Simulation summary

Au2SrSnO4 (P-3m1) by DFT (PBEsol) (remark: doubtful: the average over energy may be far from the value at the Fermi level itself, and can even change the other way) → density of states within about 0.2 eV of the Fermi level 0.675 states/eV per atom
cubic perovskite BaRuO3 (Pm-3m) by RPBE → density of states within about 0.2 eV of the Fermi level 0.438 states/eV per atom, spin polarisation near the Fermi level -9.10 %, largest spin moment on one atom 1.472 μB
PbGe (P3m1), on the lattice of SnGe by DFT-LDA → density of states within about 0.2 eV of the Fermi level 0.314 states/eV per atom
rammelsbergite (nickel diarsenide) (Pnnm) by r2SCAN+rVV10 → density of states within about 0.2 eV of the Fermi level 0.354 states/eV per atom
MoHf2N3 (Immm), at 12 GPa by vdW-DF-cx → density of states within about 0.2 eV of the Fermi level 0.351 states/eV per atom
vanadium mononitride (VN) (P63/mmc) by DFT (PBE) → density of states within about 0.2 eV of the Fermi level 0.388 states/eV per atom
SnSi3C2Ge2 (Pm), -0.8% biaxial strain in the (010) plane by r2SCAN meta-GGA → density of states within about 0.2 eV of the Fermi level 0.031 states/eV per atom, energy relative to the unstrained cell 1.981 meV/atom, mean in-plane stress, positive in tension -2.350 GPa
Ni2IrSi6 (Immm) by PBEsol+SOC → density of states within about 0.2 eV of the Fermi level 0.161 states/eV per atom
Ti3NbSi4 (Pmmm) by r2SCAN meta-GGA → density of states within about 0.2 eV of the Fermi level 0.545 states/eV per atom
Zr2SSe3, 2D slab, at the lattice parameters of Mo2SSe3 by WC (remark: doubtful) → density of states within about 0.2 eV of the Fermi level 0.428 states/eV per atom
Ti4Si3Ge (P2/m) by DFT (PBEsol) → density of states within about 0.2 eV of the Fermi level 0.516 states/eV per atom
Ti3Sb (Pm-3n), [110] axis strained by -3%, remaining dimensions unchanged by DFT (PBE) → density of states within about 0.2 eV of the Fermi level 1.628 states/eV per atom, energy relative to the unstrained cell 7.978 meV/atom, uniaxial stress, positive in tension -5.239 GPa
GaY2As3 (P-6m2) by DFT (PBE) (remark: doubtful) → density of states within about 0.2 eV of the Fermi level 0.294 states/eV per atom
strontium (Sr) (Im-3m) by r2SCAN meta-GGA → density of states within about 0.2 eV of the Fermi level 1.451 states/eV per atom, mean Fermi velocity 2.939 10⁵ m/s, shear modulus (Hill average) 3.52 GPa, Young's modulus (Hill average) 9.49 GPa, elastic constant C11 10.89 GPa, elastic constant C12 10.03 GPa [measured: Sr (fcc, Fm-3m): shear modulus 6.08 GPa (298 K, annealed), Young's modulus 15.7 GPa (300 K, annealed)]
ReTaS2Te2 (P3m1), (0001)-plane biaxial strain: +1.5% by PBE+D3(BJ) → density of states within about 0.2 eV of the Fermi level 0.825 states/eV per atom, energy relative to the unstrained cell 3.779 meV/atom, mean in-plane stress, positive in tension 1.931 GPa
NbTiGe4 (F222), (001)-plane biaxial strain: -4.5% by r2SCAN meta-GGA → density of states within about 0.2 eV of the Fermi level 0.319 states/eV per atom